{"compound": "Zn2Sn2P3Sb", "space_group": "C2", "system": "Bi substituting for Sb, 1 in 4", "method": "r2SCAN+D3(BJ)-ATM", "remark": "doubtful: it includes the strain energy of another functional's geometry", "substitution energy [eV]": 0.45}
{"compound": "NiSe", "space_group": "P-3m1", "method": "BEEF-vdW", "density of states within about 0.2 eV of the Fermi level [states/eV per atom]": 0.973, "mean Fermi velocity [10⁵ m/s]": 3.145}